First-principles data

- KNaSmNbO5 (space group P4/nmm): DFT (r2SCAN) formation energy -2.93 eV atom⁻¹
- Ge31B (space group #217), non-spin-polarized: DFT (r2SCAN) formation energy 0.03 eV atom⁻¹